Calculated properties

Within r²SCAN+rVV10, In6 adsorbed on single-layer 1T-HfS2 (energetically preferred flat adsorption geometry) is found to have a shortest In-In distance in the cluster of 3.02 angstrom, a minimum distance to surface S atoms of 2.70 angstrom, a Q_Bader of the cluster of 2.53 e, a net spin magnetization of the cluster by Hirshfeld partitioning of 0.3 Bohr magnetons and an adhesion energy from a single-point free-cluster reference at the supported geometry (positive if bound) of 5.38 eV.